Calculated properties

With GGA-PBEsol, we obtain for Au2Cl3 (space group R-3c) a volume of 22.7 Å³/atom.
With MACE-MPA-0 (machine-learned potential), we obtain for ordered Zn0.5Cd0.5Ga0.5Al1.5O4 (space group R3m) ((0001) plane strained biaxially by +0.75%) (remark: without LO-TO splitting) a highest optical phonon frequency at Γ of 750 cm^-1.
Calculations on CrMnP2 (space group P-3m1) with r²SCAN (remark: doubtful) yield a computed bandgap energy of 0.00 eV.
Calculations on a free-standing 2D crystal of ordered WSe1.5S0.5 (both in-plane lattice constants changed by +2.4%) with GGA-PBE yield a mean nearest-neighbour distance of 2.500 Å, a thickness between the outermost atoms of 3.359 Å, a shortest W–neighbor distance in the first coordination shell of 2.432 Å and a longest W–neighbour distance in the first coordination sphere of 2.576 Å.